Calculated properties

[PET-MAD, anharmonic (SCPH), on a structure that the potential relaxed and DFT didn't] monoclinic RhCs3ClF5 (space group Cm), temperature: 300: MLIP-based SCPH anharmonicity σ at room temperature excluding zero-point fluctuations = 0.26